Relaxed structures from a DFT study of the reaction Ir(acac)3* → Ir(CH3C(O)CC(CH3)O)(acac)2* + H* on Ir(211) precovered with 5.5 O per nm²

They can include metastable forms and reference structures, such as a clean host or a free molecule. Learned potentials proposed many of the starting structures, and made any amorphous part.

A slab (Ir120O10), relaxed in rev-vdW-DF2 with the first 60 atoms held:
130
Lattice="13.643 0 0 -2.7286 13.3674 0 0 0 30" pbc="T T F"
Ir 6.822 0 6
Ir -0.273 1.337 6
Ir 6.276 2.674 6
Ir -0.819 4.01 6
Ir 5.73 5.347 6
Ir -1.364 6.684 6
Ir 5.184 8.02 6
Ir -1.91 9.357 6
Ir 4.639 10.694 6
Ir -2.456 12.031 6
Ir 2.183 0.446 6.788
Ir 8.732 1.782 6.788
Ir 1.637 3.119 6.788
Ir 8.186 4.456 6.788
Ir 1.091 5.792 6.788
Ir 7.64 7.129 6.788
Ir 0.546 8.466 6.788
Ir 7.094 9.803 6.788
Ir 0 11.139 6.788
Ir 6.549 12.476 6.788
Ir 11.187 0.891 7.575
Ir 4.093 2.228 7.575
Ir 10.642 3.565 7.575
Ir 3.547 4.901 7.575
Ir 10.096 6.238 7.575
Ir 3.002 7.575 7.575
Ir 9.55 8.912 7.575
Ir 2.456 10.248 7.575
Ir 9.004 11.585 7.575
Ir 1.91 12.922 7.575
Ir 0 0 8.363
Ir 6.549 1.337 8.363
Ir -0.546 2.674 8.363
Ir 6.003 4.01 8.363
Ir -1.091 5.347 8.363
Ir 5.457 6.684 8.363
Ir -1.637 8.02 8.363
Ir 4.912 9.357 8.363
Ir -2.183 10.694 8.363
Ir 4.366 12.031 8.363
Ir 9.004 0.446 9.151
Ir 1.91 1.782 9.151
Ir 8.459 3.119 9.151
Ir 1.364 4.456 9.151
Ir 7.913 5.792 9.151
Ir 0.819 7.129 9.151
Ir 7.367 8.466 9.151
Ir 0.273 9.803 9.151
Ir 6.822 11.139 9.151
Ir -0.273 12.476 9.151
Ir 4.366 0.891 9.938
Ir 10.914 2.228 9.938
Ir 3.82 3.565 9.938
Ir 10.369 4.901 9.938
Ir 3.274 6.238 9.938
Ir 9.823 7.575 9.938
Ir 2.729 8.912 9.938
Ir 9.277 10.248 9.938
Ir 2.183 11.585 9.938
Ir 8.732 12.922 9.938
Ir 6.8 0.002 10.719
Ir 13.34 1.333 10.707
Ir 6.263 2.658 10.724
Ir 12.8 4.006 10.708
Ir 5.708 5.347 10.696
Ir 12.247 6.677 10.705
Ir 5.161 8.025 10.729
Ir 11.704 9.355 10.707
Ir 4.62 10.681 10.719
Ir 11.157 12.021 10.709
Ir 8.736 1.782 11.432
Ir 7.093 9.804 11.431
Ir 2.139 0.436 11.475
Ir 1.606 3.097 11.488
Ir 8.157 4.442 11.48
Ir 1.05 5.79 11.492
Ir 7.62 7.133 11.475
Ir 0.501 8.462 11.476
Ir -0.035 11.134 11.511
Ir 6.525 12.472 11.489
Ir 4.109 2.228 12.248
Ir 11.173 0.89 12.297
Ir 10.632 3.564 12.298
Ir 3.566 4.885 12.277
Ir 10.1 6.233 12.294
Ir 3.017 7.578 12.262
Ir 9.527 8.908 12.296
Ir 2.471 10.255 12.256
Ir 8.985 11.582 12.299
Ir 1.915 12.943 12.279
Ir -0.54 2.674 13.101
Ir 6.004 4.041 13.097
Ir 12.543 5.358 13.086
Ir 5.471 6.659 13.126
Ir 11.965 8.006 13.066
Ir 11.448 10.688 13.087
Ir 4.355 12.027 13.11
Ir 10.872 13.36 13.072
Ir 6.511 1.334 13.213
Ir 4.87 9.342 13.234
Ir 8.996 0.415 13.811
Ir 1.814 1.775 13.843
Ir 8.438 3.132 13.805
Ir 1.38 4.445 13.786
Ir 7.916 5.793 13.767
Ir 0.782 7.095 13.85
Ir 7.343 8.445 13.806
Ir 6.794 11.16 13.811
Ir 0.207 9.832 13.863
Ir -0.322 12.433 13.853
Ir 3.223 6.185 14.503
Ir 2.619 8.892 14.502
Ir 2.15 11.587 14.512
Ir 4.331 0.783 14.617
Ir 3.782 3.659 14.614
Ir 10.993 2.259 14.663
Ir 10.382 4.868 14.659
Ir 9.815 7.609 14.659
Ir 9.36 10.253 14.662
Ir 8.743 12.925 14.668
O 7.699 1.57 14.9
O 6.069 9.6 14.92
O 2.352 0.483 15.319
O 0.768 8.514 15.341
O 4.484 2.363 15.763
O 10.414 6.305 15.948
O 11.514 0.955 15.995
O 10.923 3.631 16.032
O 9.826 8.962 16.03
O 9.33 11.66 15.993
